Computed values

crystal, symmetry, theory, remark, result
C22H20CdN6O10, P-1, r²SCAN+rVV10, -, "electrons per atom (filled shells, Cd 4d) 10; band centre from the valence band top (filled shells, Cd 4d) -6.61 eV; electrons per atom (filled shells, C 2p) 2.6; band centre from the valence band top (filled shells, C 2p) -5.38 eV; electrons per atom (filled shells, O 2p) 4.8; band centre from the valence band top (filled shells, O 2p) -3.86 eV"
VK₂FrO₄, No. 121, r²SCAN+SOC, -, valence spin splitting 0.00 meV; conduction spin splitting 0.00 meV
Co₂NbSc₂, No. 71, r2SCAN, -, "electrons per atom (filled shells, Sc 3d) 1.8; band centre from the Fermi level (filled shells, Sc 3d) -1.81 eV; electrons per atom (filled shells, Nb 4d) 4.6; band centre from the Fermi level (filled shells, Nb 4d) -2.17 eV; electrons per atom (filled shells, Co 3d) 7.9; band centre from the Fermi level (filled shells, Co 3d) -2.12 eV"
Ag₂TlCsBr₆, No. 146, r²SCAN+rVV10, -, mean electron mass 0.46 electron masses
Cs3CaZn2F9, P-3m1, HSE06, -, calculated band gap 7.44 eV
HfNpS₄, No. 12, r²SCAN+rVV10, -, nearest neighbours (Hf–S) 2.53 Å; nearest neighbours (Np–S) 2.69 Å
PaY₃K₄S₈, No. 166, r²SCAN+rVV10, -, nearest neighbours (Y–S) 2.77 Å; nearest neighbours (Pa–S) 2.78 Å; nearest neighbours (K–S) 3.15 Å
VZn8, I4/mmm, r2SCAN, "metallic, and in good metals electrons carry most of the heat", bulk over shear modulus 2.20; longitudinal sound speed 4.53 km/s; transverse sound speed 2.41 km/s; mean sound speed 2.69 km/s; Debye temperature 332 K; minimum lattice thermal conductivity 0.89 W/(m K)